Calculated properties

a-InGaO (In:Ga = 1:1), O atom (bonded to 1 In and 2 Ga; 3.74 Å from the defect) (the lower in coupling of 2 such) at interstitial H (charge +1; as a hydroxyl; nearest metals Ga at 2.3 Å, Ga at 2.3 Å, Ga at 2.5 Å, Ga at 2.9 Å and In at 3.2 Å)
functional: r2SCAN
remark: such values missed their lab check; a learned potential made the glass
¹⁷O quadrupolar coupling constant C_Q: 5.31 MHz
η (EFG): 0.44

dried amorphous SiO2, with strained, exposed Si and 1.4 free OH per nm², C atom (bonded to 2 N, and to Si of the surface) of intact adsorbed 1,3-dimethylimidazol-2-ylidene, coverage 0.69 per nm²
functional: r2SCAN on r2SCAN+rVV10 geometries
remark: one small patch, and a learned potential made the glass; the surface is metastable, as it has a lower form
Q_Bader of C (ground state): 0.61 e
final-state partial charge on C from Bader analysis, including the charge of the core hole: -0.24 e
increase in the adsorbate's Bader electron population with the core hole (an overestimate of the charge transfer): 0.16

t-HfO2:Pb (P42/nmc) with 3.12% Pb on the cation sublattice and 1.56% charge-compensating V_O on the O sublattice, stress-free, one quasi-random Hf31PbO63 cell
functional: HSE06
remark: not checked against measurements; the tetragonal cell is distorted, and is tetragonal only on average
shortest lattice parameter of the pseudocubic cell: 5.091 angstrom
b_pc (a_pc ≤ b_pc ≤ c_pc): 5.100 angstrom
longest edge of the pseudocubic cell: 5.170 angstrom

the reaction Si(CH3)(OH)* → CH3* + SiOH* on W(110)
functional: harmonic transition-state theory on rev-vdW-DF2
remark: this method missed its lab check on barriers
base-10 logarithm of the forward reaction rate constant in s⁻¹ at 200 °C: 7.1
base-10 logarithm of the forward reaction rate constant in s⁻¹ at 300 °C: 8.2
base-10 logarithm of the forward reaction rate constant in s⁻¹ at 400 °C: 8.9
log10 of the site-normalized backward rate constant in s⁻¹ at unit coverages, 300 °C: 2.6

wurtzite GaN doped with 16.7% Dy on the cation sites, stress-free, one quasi-random Ga40Dy8N48 cell, single domain
functional: r2SCAN+rVV10
remark: this method missed its lab check
d33: 6.9 pm/V
d31: -3.2 pm/V
d15: -4.5 pm/V
piezoelectric strain coefficient d33,f of a laterally clamped film, along c: 4.36 pm/V

InGaZnO4 (IGZO) (P2/m), complex formed by F incorporated on the O sublattice and Mg incorporated on the Zn sublattice (F_O–Mg_Zn), Ga and Zn ordered in rows, charge +1, on the O site with 1 Zn at 1.98 Å and 3 In at 2.15 to 2.17 Å
functional: r2SCAN
remark: such values missed their lab check, which had only other elements
initial-state In 3d core-level shift (CLS) in binding energy vs. pristine bulk, mean over 3 atoms 3.0 Å from the defect centre: 0.63 eV
initial-state Ga 2p core-level shift (CLS) in binding energy vs. pristine bulk, mean over 2 atoms 3.9 Å from the defect centre: 0.32 eV
Zn 2p E_B(defective) − E_B(pristine) in the initial-state picture for an atom 3.9 Å from the defect centre: 0.33 eV

Na adsorbed on free-standing single-layer h-BN
functional: HSE06
remark: such values missed their lab check
transition level ε(+/0) measured from the VBM: 2.71 eV
charge-state transition energy E(+1/0) on the absolute vacuum scale: -3.85 eV

a-InZnO (In:Zn = 1:3), O atom (bonded to 2 In and 1 Zn at 2.08 to 2.14 Å), defect-free, quenched sample 4
functional: r2SCAN with semicore states
remark: such values missed their lab check; a learned potential made the glass
¹⁷O quadrupolar coupling constant C_Q: 4.21 MHz

ion-pair production in the gas phase (e + GeCl3(OH) → GeCl3⁺ + OH⁻ + e)
functional: CCSD(T)//ωB97X-D3(BJ)
remark: not checked against measurements
thermodynamic energy threshold E_thr at 0 K: 10.94 eV

Rh (rhodium) (Fm-3m), V_Rh-mediated Sn_Rh diffusion, path: the lowest for long-range travel
functional: RPBE
migration barrier: 1.89 eV

otherwise clean GaN(11-20), reaction H2O(g) + CH3* → OH* + CH4(g) (exchange with a surface group; the molecule's H atom bonds to the surface group's C atom, and the rest of the molecule stays on the surface) at a surface Ga atom, a neighbouring N bears H, 1.14 nm² cell
functional: HSE06-D3(BJ)//r2SCAN+rVV10
remark: its k-points omit Γ, so the gap may be too wide
calculated pre-reaction bandgap of the thin slab with surface states included: 3.47 eV
ε_HOMO of the starting slab relative to the vacuum level: -6.12 eV
vacuum-aligned lowest empty level of the slab before the surface reaction: -2.65 eV
calculated final-state band gap E_g of the thin slab (with surface states, without any gas-phase product): 3.12 eV
slab HOMO energy vs. vacuum after reaction (any gas-phase product removed): -6.34 eV
post-reaction slab LUMO (vs. vacuum, any volatile product removed): -3.22 eV

amorphous In-Ga-Zn oxide (In:Ga:Zn = 1:3:6), H atom (of a hydroxyl; nearest O at 0.994 and 1.78 Å; its O has Zn at 1.94 Å (which has 3 O), Zn at 2.01 Å (4 O), Zn at 2.15 Å (4 O)) at interstitial H (charge +1; as a hydroxyl; nearest metals Zn at 2.4 Å, Zn at 2.5 Å, Zn at 2.5 Å, Zn at 2.6 Å and Ga at 2.8 Å)
functional: r2SCAN
remark: such values missed their lab check, which had only other elements; a learned potential made the glass
²H quadrupolar coupling constant (C_Q): 0.210 MHz
η (EFG): 0.04

Sr2HfO4 (P42/ncm)
functional: PBEsol
static k value (at 0 K): 21

interfacial O in the Cu(111)/Ti-TiN(111) coincidence interface (Ti-terminated TiN), one solute atom per 0.66 nm², matched at 4:3 surface cells, rotated by 30°, TiN strained by -2.4% and -2.4%
functional: PBEsol
remark: not checked against measurements; an idealized interface, with no sites tried inside the TiN
segregation energy from interstitial solution in bulk copper to the energetically most favourable site (negative if bound): -3.05 eV

the gas-phase dissociation InMe(OSiMe3)⁺ → InMe + OSiMe3⁺ (rearranged)
functional: ωB97M-V//ωB97X-D3(BJ)
remark: not checked against measurements
0 K dissociation energy: 2.20 eV

the gas-phase dissociation TeEtCl → TeCl + C2H5
functional: r2SCAN-D4//ωB97X-D3(BJ)
remark: not checked against measurements
bond dissociation energy D_0: 1.97 eV